DFT results

Crystal, System, Theory, Remark, Result
"freestanding (111)-oriented film of cubic HfO2 (P-43m, 5 cation layers thick)", with 4 H2O taken up on each face per 44 Å² cell, r²SCAN+rVV10, "not checked against measurements; the film left that phase as it relaxed, and what it became depends on the search; some molecules are loosely bound and turn easily; sensitive to the arrangement of H", average bond length of OH bonded to 2 cations on the surface with the lower vacuum level 2.25 Å; mean q_Bader of OH bound to 2 cations (face with lower E_vac) -0.71 e; mean Bader charge of H2O bound to no cations (at the face with the lower vacuum level) -0.01 e; mean bond distance of H2O attached to 1 cation on the side with the lower vacuum level 2.31 Å; average net Bader charge of H2O with 1 cation neighbor at the lower-vacuum-level surface 0.01 e
"slab model of the orthorhombic Pca21 Hf0.5Zr0.5O2 (111) surface (free-standing, 5 cation layers)", "polar axis c, Hf and Zr in alternate planes, with 1 H2O taken up on each face and 1 × (H⁺ taken off on the positive face and H⁺ added on the negative face) per 45 Å² cell", r²SCAN+rVV10, not checked against measurements, d_avg(OH–cation) for 2-fold coordination at the negative polar surface 2.15 Å; ⟨q_Bader⟩ for OH coordinated by 2 cations on the negative polar face -0.70 e